First-principles data

borophosphosilicate glass with three B and two P to 14 Si (modelled as Si28B6P4O75), reaction Si-O + HBr → Si-Br + H-O of one molecule with one Si-O bond, at one 1.61 Å bond picked as typical, with the attacked Si bonded to 4 O, and the leaving O to 2 Si at an angle of 150° to the bond, with the molecule beside it, before it reacts by r2SCAN+rVV10 (remark: the glass is a bond-switching model) -> leaving-group distance d(Si–O_lg) at the attacked Si 1.61 Å, distance between the attacked Si and the Br of the molecule 4.20 Å, Br(molecule)–H(transferred) distance 1.44 Å, distance between the leaving O and the transferred H 4.44 Å
Sc/V co-doped tetragonal Hf0.5Zr0.5O2 (P42/nmc) with 9.38% Sc and 9.38% V on the cation sites, stress-free, one quasi-random Hf13Zr13Sc3V3O64 cell by LDA (remark: the same calculation in r2SCAN+rVV10 missed its lab check) -> tr(ε^S)/3 (static, relative) 37.6, smallest principal value of εr^S (static) 21.9, intermediate principal low-frequency dielectric constant at constant strain, ionic plus electronic 40.5, largest eigenvalue of the static dielectric tensor at fixed strain 50.3
GaAlAs2:Be (P-4m2, [Be] = 6.8×10²⁰ cm⁻³, 6.25% of Al sites), ordered alloy, periodic array of neutral dopants, at the undoped r2SCAN lattice, no spin-orbit coupling by TASK on r2SCAN geometries (remark: the same calculation in HSE06 missed its lab check) -> calculated band-gap change ΔEg for jellium hole doping of the pure host to the same carrier concentration 0.015 eV, optical effective mass m*_opt of the dopant-free host with as many holes and a uniform neutralizing background 0.481 mₑ, unscreened plasma energy of the undoped host at the same hole concentration with a jellium background 1.40 eV
monoclinic ZrO2 (P21/c, No. 14), substitutional lead on the zirconium site, net spin 1 μB at charge -1 and 0 μB at charge -2 by HISS (remark: one charge is never the lowest (negative U); the host also self-traps holes; such values missed their lab check) -> FWHM at 0 K of the luminescence from hole capture by a centre of charge -2 0.58 eV
O adatom on Cp-covered Mo(321) (2.4 Cp nm⁻²), 1.67 nm² cell by RPBE//rev-vdW-DF2 (remark: the same calculation in rev-vdW-DF2 missed its lab check on clean surfaces; the layer has a lower arrangement that the search missed; the clean surface's cell may differ in width) -> adsorption energy penalty vs. the clean surface (positive = weaker binding) 0.23 eV
F-43m BAs host with selenium incorporated at 1.56% of the arsenic lattice positions (5.7×10²⁰ cm⁻³), periodic array of neutral dopants, at the undoped r2SCAN lattice, no spin-orbit coupling by HSE06 on r2SCAN geometries (remark: not checked against measurements) -> free-electron-to-donor ratio n/ND 1, calculated band gap of the pristine host 1.821 eV
gaseous WCp(CO)2, name: dicarbonyl(cyclopentadienyl)tungsten by ωB97M-V//ωB97X-D3(BJ) (remark: a ground state's spin is unsure) -> adiabatic electron affinity (AEA) 1.47 eV
Ru-for-Al substitution at the Σ7 (321)[-111] STGB of CsCl-type NiAl, one solute atom per 0.92 nm² by PBEsol (remark: not checked against measurements) -> segregation energy at the most stable site, relative to a substitutional site in bulk NiAl (negative = favorable segregation) -0.54 eV
amorphous Si40C44H60 (SiC:H, [H] = 42 at.%), reaction Si-CH3 + CH3OH → Si-OCH3 + CH4 of one molecule with one Si-CH3 bond, lowest found in a search over such bonds by r2SCAN+rVV10 (remark: this method missed its lab check on reaction energies; the glass is a bond-switching model) -> reaction energy (relative to the gas-phase molecule and pristine glass, by-product in the gas phase, negative if exothermic) -1.48 eV
Ru in fcc Ir: grain-boundary diffusion, Σ9 (221)[1-10] symmetric tilt by PBEsol (remark: the same calculation in r2SCAN missed its lab check; not relaxed in its magnetic state) -> activation energy difference relative to bulk diffusion, along the easiest direction -1.73 eV, activation energy in the easiest direction minus the bulk value, plus the segregation energy -1.78 eV
Si(110), with one H on each top Si atom, etch step (*Si)(*SiH)2SiH + NF2(g) → (*Si)(*SiH)2Si• + NHF2(g) (NF2• taking H), 1.25 nm² cell by transition-state theory on RPBE//r2SCAN+rVV10 (remark: r2SCAN+rVV10 missed its lab check on barriers; semilocal DFT tends to lower or remove radicals' barriers) -> base-10 logarithm of the reaction rate in s⁻¹ per unoccupied site, starting from the gaseous reactant at 1 Torr and 25 °C -5.7, base-10 logarithm of the reaction rate in s⁻¹ per unoccupied site, starting from the gaseous reactant at 1 Torr and 250 °C -2.1, base-10 logarithm of the reaction rate in s⁻¹ per unoccupied site, starting from the gaseous reactant at 1 Torr and 600 °C 0.0
LaCl3(10-10) surface, reaction La* + Cl* + H(Me2amd)(g) → La(Me2amd)* + HCl(g) (Me2amd = N,N'-dimethylacetamidinate) at a top La atom (originally bonded to 8 Cl), 1.96 nm² cell by ωB97M-V//r2SCAN+rVV10 (remark: not checked against measurements) -> reaction energy of the ligand's uptake 0.46 eV